Calculated properties

Formula; Space group; Case; Method; Remark; Result
4H-SiC; P63mc; P on Si's site next to interstitial F, 4H polytype, charge +1, spin 1/2, on the quasi-cubic site of Si, about C1 symmetry, nucleus: F with 1 Si at 1.64 Å, part of the defect, 2.02 Å from the atom with the most spin; DD-PBE0 on HSE06 geometries; this charge is never the stable one; "isotropic ¹⁹F hyperfine coupling a 683 MHz; axial ¹⁹F hyperfine coupling b (A∥ = a + 2b) 153 MHz; net spin on the atom (in its Voronoi cell) 0.088 electrons"
HfZrO4; Pc; F on O's site next to Ga on Hf's site, polar orthorhombic phase, Hf and Zr in alternate (001) planes, charge +1, spin 1/2, on the O site with 2 Hf and 1 Zr at a mean 2.11 Å, about C1 symmetry, nucleus: F with 1 Hf at 2.08 Å and 1 Zr at 2.21 Å, part of the defect, 2.66 Å from the atom with the most spin; PBEsol on HSE06 geometries; "a lower, rearranged state exists; in a test radical the isotropic part was over 25% off the all-electron value"; "isotropic ¹⁹F hyperfine coupling a -6.94 MHz; axial ¹⁹F hyperfine coupling b (A∥ = a + 2b) 11.0 MHz"
wurtzite GaN; -; F incorporated on the N sublattice paired with Mg incorporated on the Ga sublattice, charge 0, spin 1/2, about C1 symmetry, nucleus: F with 1 Mg at 1.99 Å and 2 Ga at 2.02 to 2.03 Å, part of the defect, 2.69 Å from the atom with the most spin; r2SCAN on HSE06 geometries; "this charge is never the stable one; in a test radical the isotropic part was over 25% off the all-electron value"; "isotropic ¹⁹F hyperfine coupling a 1131 MHz; axial ¹⁹F hyperfine coupling b (A∥ = a + 2b) 94.1 MHz"
bixbyite Y2O3; -; F incorporated on the O sublattice paired with Zr incorporated on the Y sublattice, charge +1, spin 1/2, on the Y site with 6 O at a mean 2.28 Å, about C1 symmetry, nucleus: F with 3 Y at 2.29 to 2.42 Å, part of the defect, 2.81 Å from the atom with the most spin; DD-PBE0 on HSE06 geometries; -; "isotropic ¹⁹F hyperfine coupling a 140 MHz; axial ¹⁹F hyperfine coupling b (A∥ = a + 2b) 12.6 MHz; net spin on the atom (in its Voronoi cell) 0.021 electrons"